compound	symmetry	system	functional	remark	result
SmScO3	Pnma	interstitial H	DFT (r2SCAN)	4f moments left out	binding energy of a single interstitial H atom -2.87 eV; lattice volume expansion due to a single hydrogen interstitial 3.0 Å3; total magnetic moment of the cell with one extra H atom relative to the pristine cell 1 μ_B
monoclinic Yb4ZrN4	P2/m	H interstitial defect	DFT (r2SCAN)	-	binding energy of a single interstitial H atom 1.39 eV; lattice volume expansion due to a single hydrogen interstitial -1.1 Å3; total magnetic moment of the cell with one extra H atom relative to the pristine cell 0.13 μ_B
TiGe2	Cmcm	interstitial H	DFT (r2SCAN)	in a cell of 12 atoms	binding energy of a single interstitial H atom -1.23 eV; lattice volume expansion due to a single hydrogen interstitial 5.2 Å3
cubic ScMg3	I-43m	H interstitial defect	DFT (r2SCAN)	in a cell of 16 atoms	binding energy of a single interstitial H atom 1.09 eV; lattice volume expansion due to a single hydrogen interstitial 1.2 Å3
monoclinic Ca2Pd2Ga	C2/c	H interstitial defect	DFT (r2SCAN)	-	binding energy of a single interstitial H atom 0.17 eV; lattice volume expansion due to a single hydrogen interstitial 6.5 Å3; total magnetic moment of the cell with one extra H atom relative to the pristine cell 0.00 μ_B
tetragonal Sm3Y2Pt2Bi	I-42m	H interstitial defect	DFT (r2SCAN)	4f moments left out	binding energy of a single interstitial H atom 1.11 eV; lattice volume expansion due to a single hydrogen interstitial 0.8 Å3; total magnetic moment of the cell with one extra H atom relative to the pristine cell 0.00 μ_B
orthorhombic Ti7Al13	Pmmm	H interstitial defect	DFT (r2SCAN)	-	binding energy of a single interstitial H atom 0.94 eV; lattice volume expansion due to a single hydrogen interstitial 0.7 Å3; total magnetic moment of the cell with one extra H atom relative to the pristine cell 1.72 μ_B
Ba12Pd23B	P3m1	interstitial H	DFT (r2SCAN)	-	binding energy of a single interstitial H atom 0.72 eV; lattice volume expansion due to a single hydrogen interstitial 0.8 Å3; total magnetic moment of the cell with one extra H atom relative to the pristine cell 0.00 μ_B
cubic Ni24Ru3OsZn4	Pm-3m	H interstitial defect	DFT (r2SCAN)	-	binding energy of a single interstitial H atom -0.09 eV; lattice volume expansion due to a single hydrogen interstitial 0.0 Å3; total magnetic moment of the cell with one extra H atom relative to the pristine cell -1.85 μ_B; net magnetic moment reduction caused by one added H atom 1.85 μ_B
tetragonal HfIrGa5	P4/mmm	H interstitial defect	DFT (r2SCAN)	-	binding energy of a single interstitial H atom -0.74 eV; lattice volume expansion due to a single hydrogen interstitial 3.8 Å3; total magnetic moment of the cell with one extra H atom relative to the pristine cell 0.00 μ_B
cubic Mn2WSi	Fm-3m	H interstitial defect	DFT (r2SCAN)	-	binding energy of a single interstitial H atom -1.26 eV; lattice volume expansion due to a single hydrogen interstitial 2.4 Å3; total magnetic moment of the cell with one extra H atom relative to the pristine cell 0.00 μ_B
tetragonal LiZr2Pd2	I4/mmm	H interstitial defect	DFT (r2SCAN)	-	binding energy of a single interstitial H atom 0.70 eV; lattice volume expansion due to a single hydrogen interstitial 3.1 Å3; total magnetic moment of the cell with one extra H atom relative to the pristine cell 0.00 μ_B
CoNiBeSi	P4mm	interstitial H	DFT (r2SCAN)	-	binding energy of a single interstitial H atom -0.62 eV; lattice volume expansion due to a single hydrogen interstitial 3.1 Å3; total magnetic moment of the cell with one extra H atom relative to the pristine cell 0.69 μ_B
tetragonal MgHfPt2Sb2	P-4m2	H interstitial defect	r²SCAN+rVV10	-	binding energy of a single interstitial H atom -1.23 eV; lattice volume expansion due to a single hydrogen interstitial 1.6 Å3; total magnetic moment of the cell with one extra H atom relative to the pristine cell 0.00 μ_B
γ-Fe2SiO4	-	H interstitial defect	r²SCAN+U	-	binding energy of a single interstitial H atom -2.25 eV; lattice volume expansion due to a single hydrogen interstitial 6.6 Å3; total magnetic moment of the cell with one extra H atom relative to the pristine cell 1 μ_B
TiCoSn	F-43m	interstitial H	DFT (r2SCAN)	in a cell of 12 atoms	binding energy of a single interstitial H atom 0.25 eV; lattice volume expansion due to a single hydrogen interstitial 1.0 Å3
tetragonal YBiTe	P4/nmm	H interstitial defect	DFT (r2SCAN)	sensitive to the k-mesh	binding energy of a single interstitial H atom -0.74 eV
cubic FeNi24Ga7	Pm-3m	H interstitial defect	DFT (r2SCAN)	-	binding energy of a single interstitial H atom 0.27 eV; lattice volume expansion due to a single hydrogen interstitial 1.9 Å3; total magnetic moment of the cell with one extra H atom relative to the pristine cell -0.69 μ_B; net magnetic moment reduction caused by one added H atom 0.69 μ_B
triclinic Mn15Co21Zn2	P-1	H interstitial defect	DFT (r2SCAN)	-	binding energy of a single interstitial H atom 0.09 eV; lattice volume expansion due to a single hydrogen interstitial 2.5 Å3; total magnetic moment of the cell with one extra H atom relative to the pristine cell -0.42 μ_B; net magnetic moment reduction caused by one added H atom 0.42 μ_B
LiCdBi	F-43m	interstitial H	r²SCAN+rVV10	-	binding energy of a single interstitial H atom -0.94 eV; lattice volume expansion due to a single hydrogen interstitial 8.5 Å3
Ca3MgTe4	Cmmm	interstitial H	DFT (r2SCAN)	may include the filling of a band	binding energy of a single interstitial H atom -1.65 eV
ZnInSbTe	Pmn21	interstitial H	r²SCAN+rVV10	-	binding energy of a single interstitial H atom -1.58 eV; lattice volume expansion due to a single hydrogen interstitial 3.3 Å3; total magnetic moment of the cell with one extra H atom relative to the pristine cell 0.97 μ_B
Co3NiSi8	Pm-3m	interstitial H	DFT-LDA	-	binding energy of a single interstitial H atom -0.68 eV; lattice volume expansion due to a single hydrogen interstitial 2.5 Å3; total magnetic moment of the cell with one extra H atom relative to the pristine cell 0.00 μ_B
MgHfN2	P3m1	interstitial H	DFT (r2SCAN)	may include the filling of a band	binding energy of a single interstitial H atom -1.94 eV
trigonal LiPtSb2	P-3m1	H interstitial defect	DFT (r2SCAN)	-	binding energy of a single interstitial H atom -0.72 eV; lattice volume expansion due to a single hydrogen interstitial 6.7 Å3; total magnetic moment of the cell with one extra H atom relative to the pristine cell 0.00 μ_B
Rh5Cd2SiB2	P4/mbm	interstitial H	DFT (r2SCAN)	-	binding energy of a single interstitial H atom -0.91 eV; lattice volume expansion due to a single hydrogen interstitial 4.0 Å3; total magnetic moment of the cell with one extra H atom relative to the pristine cell 0.00 μ_B
HfAs2	P4/nmm	interstitial H	DFT (r2SCAN)	in a cell of 12 atoms	binding energy of a single interstitial H atom -0.79 eV; lattice volume expansion due to a single hydrogen interstitial 4.5 Å3
trigonal W31N48	P-31m	H interstitial defect	BEEF-vdW	-	binding energy of a single interstitial H atom 1.92 eV; lattice volume expansion due to a single hydrogen interstitial 0.2 Å3; total magnetic moment of the cell with one extra H atom relative to the pristine cell 0.00 μ_B
tetragonal TaSiAs	P4/nmm	H interstitial defect	DFT (r2SCAN)	-	binding energy of a single interstitial H atom -1.34 eV; lattice volume expansion due to a single hydrogen interstitial 6.8 Å3; total magnetic moment of the cell with one extra H atom relative to the pristine cell 0.00 μ_B
BeSiP2	I-42d	interstitial H	DFT (r2SCAN)	-	binding energy of a single interstitial H atom -1.92 eV; lattice volume expansion due to a single hydrogen interstitial 2.4 Å3; total magnetic moment of the cell with one extra H atom relative to the pristine cell 0.00 μ_B
cubic PtSnGe	F-43m	H interstitial defect	DFT (r2SCAN)	-	binding energy of a single interstitial H atom -0.91 eV; lattice volume expansion due to a single hydrogen interstitial 7.6 Å3; total magnetic moment of the cell with one extra H atom relative to the pristine cell 0.00 μ_B
Y2ThNi2	Pnnm	interstitial H	DFT (r2SCAN)	-	binding energy of a single interstitial H atom 1.04 eV; lattice volume expansion due to a single hydrogen interstitial 2.6 Å3; total magnetic moment of the cell with one extra H atom relative to the pristine cell -1.44 μ_B